Task: estimate the DFT (r2SCAN) result for Ca₂NH (Fd-3m).
Answer: theoretical band gap 1.92 eV